Computed values

near-interfacial H_i defect in an a-HfO2/a-In3GaZn2O8 stack, 6.3 Å into the amorphous In3GaZn2O8 from interface 1, bonded to 1 O at charge +1, bonded to 2 In at charge -1 | HSE06 (remark: one site in one model; one charge is only metastable; this method missed its lab check; includes rebonding) | ε_vert(0→+1) − E_VBM(a-In3GaZn2O8): -0.06 eV | Franck-Condon relaxation energy in charge state +1 after the vertical transition from 0: 5.23 eV | total mass-weighted displacement, +1/0: 10.3 amu^½ Å
an O vacancy near the interface of amorphous Al2O3 on amorphous In3GaZn2O8, 4.2 Å into the amorphous In3GaZn2O8 from interface 2, at a site bonded to 3 In | HSE06 (remark: one site in one model; one charge is only metastable; the defect moves or rebonds away from this site; not converged with the cell's size; a lower structure may be missing; this method missed its lab check; includes rebonding) | ε_vert(+1→+2) − E_VBM(a-In3GaZn2O8): 1.30 eV | total mass-weighted displacement, +2/+1: 27.0 amu^½ Å